HSE06 hybrid DFT predicts that the (110) surface of AgCd2InSe4 [I-42m] (ending in Cd2Se2 over AgInSe2, from the bulk band edges) has an ionization potential of 6.16 eV.
HSE06 hybrid DFT gives a (010)-oriented surface of Cs3MnO3 [P-1] (top layer Cs, then Cs and 2 O, from the bulk band edges) (remark: The ionisation energy lies outside the usual range, so it may be wrong) an ionization potential of 1.94 eV.
HSE06 hybrid DFT gives a (211)-oriented surface of BiCu2O4 [I4_1/a] (top layer O, then Cu, from the bulk band edges) an ionization potential of 6.51 eV.
r2SCAN meta-GGA gives a (01-1)-oriented surface of Gd5Y11O24 [P1] (top layer GdO3, then 2 Y, from the bulk band edges) an ionization potential of 4.92 eV.
r2SCAN meta-GGA predicts that a (210)-oriented surface of warwickite MgGaO(BO3) (top layer 4 O, then B, from the bulk band edges) has an ionization potential of 6.68 eV.
HSE06 hybrid DFT gives a (110)-oriented surface of AgBiF4 [I4_1/amd] (top layer 2 F, then AgBi, from the bulk band edges) an ionization potential of 6.87 eV.
HSE06 hybrid DFT predicts that a (010)-oriented surface of Na2Cu2ZrS4 [C2/m] (top layer Na2Cu2ZrS4, then Na2Cu2ZrS4, from the bulk band edges) has an ionization potential of 4.19 eV.
r2SCAN meta-GGA gives a (110)-oriented surface of BeGeAsP [I2_12_12_1] (top layer P, then BeGe, from the bulk band edges) an ionization potential of 5.33 eV.